{"formula": "Be3ScO6B", "sg": "#146", "xc": "r2SCAN meta-GGA", "shear modulus G [GPa]": 91.6, "E-modulus [GPa]": 229}
{"formula": "WNa3Cl6", "sg": "#14", "xc": "r²SCAN+rVV10", "V/N [Å^3/atom]": 22.4}
{"formula": "CdSr3Cl8", "sg": "#166", "xc": "vdW-DF3-opt2", "ΔHf [eV/atom]": -2.28}
{"formula": "Ca3H4Te", "sg": "#123", "xc": "r2SCAN meta-GGA", "net spin moment [μB/atom]": 0.00}
{"formula": "SnTe2O6", "sg": "#14", "xc": "DFT (PBE)", "calculated density [g/cm3]": 4.56, "signed distance to the hull of all other phases (positive above) [meV/atom]": 3, "E_coh per atom [eV/atom]": 4.17}
{"formula": "CoFe2", "sg": "#129", "xc": "r2SCAN meta-GGA", "calculated Eg [eV]": 0.00}
{"formula": "Pb2Pd3S2", "sg": "#59", "xc": "r2SCAN meta-GGA", "calculated Eg [eV]": 0.00}
{"formula": "WCeC2", "sg": "#62", "xc": "r2SCAN meta-GGA", "calculated density [g/cm3]": 10.71, "signed distance to the hull of all other phases (positive above) [meV/atom]": -37, "E_coh per atom [eV/atom]": 7.14, "density of states at the Fermi level [per eV per atom]": 0.40}
{"formula": "AlYO3", "sg": "#74", "xc": "r2SCAN meta-GGA", "calculated density [g/cm3]": 5.38, "signed distance to the hull of all other phases (positive above) [meV/atom]": 25, "E_coh per atom [eV/atom]": 6.86, "experiment": "AlYO3 (perovskite, Pnma): density = 5.35 g/cm³ (from unit-cell volume)"}
{"formula": "IrSbP", "sg": "#14", "xc": "r2SCAN meta-GGA", "ΔHf [eV/atom]": -0.64}
{"formula": "MnCoF8", "sg": "#44", "xc": "r²SCAN+U", "ΔHf [eV/atom]": -2.04}
{"formula": "TlAuSe", "sg": "Pmma", "xc": "DFT (PBEsol)", "ΔHf [eV/atom]": -0.11}